DFT results

* amorphous hydrogenated silicon carbide (a-SiC:H) containing 42 at.% hydrogen (Si₄₀C₄₄H₆₀ model), reaction Si-CH3 + HCl → Si-Cl + CH4 of one molecule with one Si-CH3 bond, at a representative 1.89 Å Si–C bond, with the attacked Si coordinated by 4 C, and the leaving C by 3 H and 1 Si at 111°, 111° and 112° to that bond: r2SCAN+rVV10 (remark: this method missed its lab check on reaction energies; the glass is a bond-switching model) ΔGr (byproduct removed to the gas phase, T = 25 °C, pi = 1 bar for every gas) -1.18 eV, ΔGr (byproduct removed to the gas phase, T = 400 °C, pi = 1 bar for every gas) -1.13 eV, ΔGr (byproduct removed to the gas phase, T = 900 °C, pi = 1 bar for every gas) -1.04 eV
* carbon-doped oxide (SiCOH) with two CH3 for every three Si (amorphous Si₂₇C₁₈O₄₅H₅₄ model), reaction Si-CH3 + H2O → Si-OH + CH4 of one molecule with one Si-CH3 bond, one bond chosen as representative, 1.84 Å long, coordination 3 O + 1 C at the attacked Si and 3 H + 1 Si at the leaving C, angles to the bond at that C 110°, 111°, 111°: r2SCAN+rVV10 (remark: this method missed its lab check on reaction energies; the glass is a bond-switching model) ΔGr (byproduct removed to the gas phase, T = 25 °C, pi = 1 bar for every gas) -1.07 eV, ΔGr (byproduct removed to the gas phase, T = 400 °C, pi = 1 bar for every gas) -0.99 eV, ΔGr (byproduct removed to the gas phase, T = 900 °C, pi = 1 bar for every gas) -0.86 eV
* hybrid organosilica glass (SiCOH) with CH₂ substituted for one in four bridging oxygens (simulation cell Si₃₂C₁₆O₄₈H₃₂), reaction Si-C + NH3 → Si-NH2 + H-C of one molecule with one Si-C bond, one bond chosen as representative, 1.85 Å long, coordination 2 O + 2 C at the attacked Si and 2 H + 2 Si at the leaving C, angles to the bond at that C 110°, 110°, 111°: r2SCAN+rVV10 (remark: this method missed its lab check on reaction energies; the glass is a bond-switching model) ΔGr (T = 25 °C, pi = 1 bar for every gas) 0.67 eV, ΔGr (T = 400 °C, pi = 1 bar for every gas) 1.22 eV, ΔGr (T = 900 °C, pi = 1 bar for every gas) 1.91 eV
* amorphous SiCN:H dielectric whose H atomic fraction is 39% (represented by Si₃₆N₂₂C₂₈H₅₄), reaction Si-H + NH3 → Si-NH2 + H2 of one molecule with one Si-H bond, for a single site chosen for its low-energy transition state, bond length 1.5 Å, the Si under attack bound to 2 H, 1 N and 1 C and the departing H to 1 Si: r2SCAN+rVV10 (remark: this method missed its lab check on reaction energies; the glass is a bond-switching model) ΔGr (byproduct removed to the gas phase, T = 25 °C, pi = 1 bar for every gas) -0.55 eV, ΔGr (byproduct removed to the gas phase, T = 400 °C, pi = 1 bar for every gas) -0.44 eV, ΔGr (byproduct removed to the gas phase, T = 900 °C, pi = 1 bar for every gas) -0.35 eV
* fluorosilicate glass (SiOF) with 7% F (modelled as Si36F8O68), reaction Si-O + H2O → Si-OH + H-O of one molecule with one Si-O bond, at one 1.62 Å bond picked as typical, with the attacked Si bonded to 4 O, and the leaving O to 2 Si at an angle of 150° to the bond: r2SCAN+rVV10 (remark: this method missed its lab check on reaction energies; the glass is a bond-switching model) ΔGr (T = 25 °C, pi = 1 bar for every gas) 0.85 eV, ΔGr (T = 400 °C, pi = 1 bar for every gas) 1.45 eV, ΔGr (T = 900 °C, pi = 1 bar for every gas) 2.22 eV
* Si₂N₂O with an amorphous structure, reaction Si-N + HF → Si-F + H-N of one molecule with one Si-N bond, attack at Si bearing 2 O and 2 N, on one 1.76 Å bond picked for its low-lying product, the leaving N shared by 3 Si at 116° and 130° to the bond: r2SCAN+rVV10 (remark: this method missed its lab check on reaction energies; a learned potential made the glass; the molecule splits at another bond first; the attacked bond doesn't fully break) ΔGr (T = 25 °C, pi = 1 bar for every gas) -0.97 eV, ΔGr (T = 400 °C, pi = 1 bar for every gas) -0.37 eV, ΔGr (T = 900 °C, pi = 1 bar for every gas) 0.41 eV
* hydrogen-free silicon oxycarbide glass with 9 atomic percent carbon (simulated as Si₄₂C₁₀O₆₄), reaction Si-O + H2O → Si-OH + H-O of one molecule with one Si-O bond, attack on Si bonded to 4 O, cleaving one typical 1.61 Å bond to O that bridges 2 Si at 129°: r2SCAN+rVV10 (remark: this method missed its lab check on reaction energies; the glass is a bond-switching model; the attacked bond doesn't fully break) ΔGr (T = 25 °C, pi = 1 bar for every gas) 0.88 eV, ΔGr (T = 400 °C, pi = 1 bar for every gas) 1.50 eV, ΔGr (T = 900 °C, pi = 1 bar for every gas) 2.28 eV
* amorphous SiBCN with 8% H (modelled as Si28B24N54C8H10), reaction B-C + H2O → B-OH + H-C of one molecule with one B-C bond, at one 1.55 Å bond picked as typical, with the attacked B bonded to 2 N and 1 C, and the leaving C to 2 B and 2 Si at angles of 99°, 111° and 118° to the bond: r2SCAN+rVV10 (remark: this method missed its lab check on reaction energies; the glass is a bond-switching model; this glass's gap and easiest reactions may be those of defects) ΔGr (T = 25 °C, pi = 1 bar for every gas) 0.39 eV, ΔGr (T = 400 °C, pi = 1 bar for every gas) 1.02 eV, ΔGr (T = 900 °C, pi = 1 bar for every gas) 1.83 eV